DFT results

r²SCAN run on GdPaO4 [P4/mmm] finished: magnetic moment = 0.00 μB per atom
LDA against the same mixture relaxed again run on Sc4V6C9 [Cm, monoclinic], compare: mixture finished: energy above the competing phase assemblage in the local-density approximation = 83 meV per atom
DD-r2SCANH run on MgBeSi2C3 [P63/mmc, hexagonal] finished: minimum direct energy gap less the fundamental gap with the dielectric-dependent hybrid DD-r²SCANH = 1.41 eV
r2SCAN+U run on Ba4Cu3ReO12 [I4/mmm, tetragonal] finished: elastic shear modulus = 36 GPa, modulus of elasticity = 96 GPa
HSE06 run on Be4AlSi2C4N [P3m1, trigonal] finished: computed direct band gap = 3.91 eV
r2SCAN+rVV10, against HSE06's band edges run on wurtz-stannite Li2CdSiS4, point defect P_{S} finished: E_C − E_D = 2.57 eV, acceptor ionisation energy (E_A − E_V) = 2.03 eV, distance of the deepest charge transition level from the closer band edge = 1.89 eV, acceptor-related emission peak energy = 1.45 eV, classical capture barrier = 0.90 eV
r²SCAN run on ZnSeO3 [Pnma], (001) surface finished: ionization potential = 6.87 eV
r2SCAN+rVV10 run on CaRh(OH)Te2 [R3m, rhombohedral] finished: V/N = 19.1 Å³ per atom